Calculations on MgZn3SeSTe2 (space group C2) with SevenNet-l3i5 (machine-learned potential) yield a shear sound speed (polycrystalline) of 2.064 km/s and a ΘD (elastic) of 231.0 K.
With PET-OMAD-S (machine-learned potential), we obtain for Y4Si3Ge3 (space group Cm) a shear sound speed (polycrystalline) of 3.213 km/s and a ΘD (elastic) of 387.7 K.
Calculations on Cu2ZnIn2SeS4 (space group Cm) with PBEsol yield a shear sound speed (polycrystalline) of 2.327 km/s and a ΘD (elastic) of 281.4 K.
With LDA, we obtain for tantalum vanadium nitride (Ta2VN3) (space group R32) a shear sound speed (polycrystalline) of 4.504 km/s and a ΘD (elastic) of 694.4 K.
With MACE-MPA-0 (machine-learned potential), we obtain for HfZrPt16 intermetallic (space group C2/m) a shear sound speed (polycrystalline) of 1.932 km/s and a ΘD (elastic) of 256.8 K.
With PBEsol, we obtain for Ca4Zn2N2BiSb (space group I4/mmm) a shear sound speed (polycrystalline) of 2.932 km/s and a ΘD (elastic) of 356.7 K.
Calculations on ScZrTiNbC4 (space group Imma) with PET-OMAD-S (machine-learned potential) yield a shear sound speed (polycrystalline) of 5.066 km/s and a ΘD (elastic) of 741.8 K.
With PET-OMat-S (machine-learned potential), we obtain for Mn3FePt4Ni5 intermetallic (space group Cm) (remark: not the ground state) a shear sound speed (polycrystalline) of 2.409 km/s and a ΘD (elastic) of 340.0 K.
Calculations on Sc4CrCuC4 (space group Cm) with MACE-MPA-0 (machine-learned potential) yield a shear sound speed (polycrystalline) of 3.991 km/s and a ΘD (elastic) of 555.5 K.
With r2SCAN, we obtain for HfTa3 (space group P4/mmm) a shear sound speed (polycrystalline) of 1.804 km/s and a ΘD (elastic) of 227.1 K.
With LDA, we obtain for AgCdHgAlTe4 (space group I-4) a shear sound speed (polycrystalline) of 1.571 km/s and a ΘD (elastic) of 166.9 K.
With rigid-ion Morse (force field), we obtain for Zn2ZrTiSn2O10 (space group Cm) a shear sound speed (polycrystalline) of 3.655 km/s and a ΘD (elastic) of 519.5 K.